compound & space group & system & experimental value & functional & remark & result \\
\hline
Mo₈V & I4/mmm & under biaxial strain of +1.6% in the (001) plane & - & HSE06 & - & calculated E_g 0.0 eV \\
L12 Fe3Ga & Pm-3m & spins up-up-down & - & SOGGA & - & net spin moment 0.5 Bohr magnetons per atom \\
Pb₇S₅Se₂ & R3̄m & - & - & r2SCAN & - & mean atomic volume 27 Å³ per atom \\
CuAgPtCo & Pmm2 & - & - & SevenNet-0 (machine-learned potential) & without LO-TO splitting & maximum zone-center phonon frequency (no LO-TO splitting) 206 cm-1 \\
Hg3TeSe2 & Cmc21 & - & - & SCAN & doubtful: it includes the strain energy of another functional's geometry & E_form -0.2 eV per atom \\
ZnMgRu₂Cr & Pmmn & under biaxial strain of +1.5% in the (100) plane & - & HSE06 & - & mean atomic volume 14 Å³ per atom \\
LiPt₂Mn & Fm3̄m & - & - & PBEsol & not the ground state & Debye temperature derived from elastic moduli 297.1 K \\
AlFe₆Ge & P6̄m2 & ferromagnetic (0001) sheets with alternating magnetization & - & optPBE-vdW & - & mean atomic volume 12 Å³ per atom \\
C40 chromium disilicide & P6₂22 & ε_[112̄0] = +1%, uniaxial & - & PBEsol & - & E_strain 1.374 meV per atom; uniaxial stress (tension positive) 3.858 GPa \\
Sc₄SrPbO₈ & P3̄1m & same cell size and shape as BaSrSc₄O₈ & - & DSH & - & calculated E_g 5.4 eV \\
YbNaCs₂I₆ & Fm3̄m & - & - & r²SCAN+rVV10 & - & mean atomic volume 44 Å³ per atom \\
DyLi₃ & Fm3̄m & same cell size and shape as Mg₃Dy & - & PBEsol & doubtful: the run may have ended in a false, metastable or unconverged electronic or spin state & electronic DOS in a window of about ±0.2 eV centered on the Fermi energy 5.546 states/eV per atom; ⟨v_F⟩ 0.695 10⁵ m/s; spin polarisation near the Fermi level -80.11 % \\
pyrite platinum pernitride & - & under biaxial strain of +1.6% in the (001) plane & - & HSE06 & - & ρ_calc 13.17 g/cm^3; mean distance to the closest neighbouring atom 1.634 angstrom; minimum distance from Pt to its nearest neighbors 2.066 angstrom; d_max from Pt to its first coordination shell 2.098 angstrom; relative change in the (001) interplanar spacing -0.358 % \\
HfTiMoPd & P4mm & +1.2% biaxial strain in the (001) plane & - & GAM & - & mean atomic volume 18 Å³ per atom \\
ordered K₂Na₀.₅Li₀.₅BP₂ & Cm & - & - & HSE06 & - & calculated E_g 2.5 eV \\
VHf₂S₆ & R3̄ & at p = 3 GPa & - & rMGGAC & - & net spin moment 0.1 Bohr magnetons per atom \\
SnInAu₈Pd₂ & P1̄ & - & - & vdW-DF2 & - & electronic DOS in a window of about ±0.4 eV centered on the Fermi energy 0.316 states/eV per atom \\
PtAgB & P3̄m1 & ε_[112̄0] = -2%, uniaxial & - & r2SCAN & - & E_strain -1.491 meV per atom; uniaxial stress (tension positive) -1.016 GPa \\
Na2LiCu3Si6 & R32 & - & - & HSE06 & - & electronic DOS in a window of about ±0.4 eV centered on the Fermi energy 0.092 states/eV per atom \\
rocksalt cadmium oxide & - & under biaxial strain of -1% in the (001) plane & - & PET-OMat-S (machine-learned potential) & - & E_strain 1.522 meV per atom; mean in-plane stress σ_∥ (positive = tensile) -1.793 GPa \\
Pd₂C & I4/mcm & - & - & PBEsol & without LO-TO splitting & maximum zone-center phonon frequency (no LO-TO splitting) 262 cm-1 \\
Rb₃SiTe₃ & C2/m & - & - & r2SCAN & - & B_0 15 GPa \\
Mg3Y2Lu2Co2 & C2/m & C2/m order with 75% unlike pairs & - & HISS & - & electronic DOS in a window of about ±0.4 eV centered on the Fermi energy 0.553 states/eV per atom \\
baddeleyite-type TiO2 & P21/c & +3% uniaxial strain along [010] & unstrained TiO2 (anatase, I41/amd): electron mass = 1 m_e (single crystal) & mBEEF & - & electron effective mass 1.69 m_0 \\
Co3Zn2Si & P-3m1 & - & - & r2SCAN & - & electronic DOS in a window of about ±0.2 eV centered on the Fermi energy 0.354 states/eV per atom \\
In₂Au₃Co₃ & Pm & - & - & HSE06 & - & net spin moment 0.0 Bohr magnetons per atom \\
B2 ZnLu & - & under biaxial strain of -0.8% in the (001) plane & - & rev-vdW-DF2 & - & electronic DOS in a window of about ±0.2 eV centered on the Fermi energy 0.875 states/eV per atom; ⟨v_F⟩ 3.908 10⁵ m/s; E_strain 1.443 meV per atom; mean in-plane stress σ_∥ (positive = tensile) -0.566 GPa \\
ZnMnSrP & P4/nmm & - & - & PBEsol+DMFT & - & calculated E_g 0.0 eV \\
Ni₂Co₄Nb₅Ti & Imm2 & - & - & PBEsol & - & E_form -0.2 eV per atom \\
AuNaCaGeS₄ & C2 & -4.5% biaxial strain parallel to (010), zero out-of-plane strain & - & PBEsol & - & calculated minimum vertical band gap 1.295 eV \\
Zn₇CaO₁₂ & Im3̄ & under biaxial strain of +3% in the (001) plane & - & vdW-DF2 & - & calculated E_g 0.0 eV \\
Ag7Cu & C2/m & - & - & vdW-DF3-opt2 & doubtful: it includes the strain energy of another functional's geometry & E_form 0.0 eV per atom \\